{"compound": "Sc3Ga", "space_group": "P63/mmc, hexagonal", "system": "(10-10) face, 10.7 Å film", "method": "PBEsol", "electron work function [eV]": 3.3}
{"compound": "Ti4C2SSe", "space_group": "P-6m2, hexagonal", "system": "(11-20) face, 8.0 Å film", "method": "BEEF-vdW", "electron work function [eV]": 4.2}
{"compound": "Ti3B3N", "space_group": "Cmcm, orthorhombic", "system": "(001) face, 4.5 Å film", "method": "HSE06", "electron work function [eV]": 3.8}
{"compound": "In3B2PAs4", "space_group": "Imm2, orthorhombic", "system": "(100) face, 7.6 Å film", "method": "MS1", "electron work function [eV]": 4.4}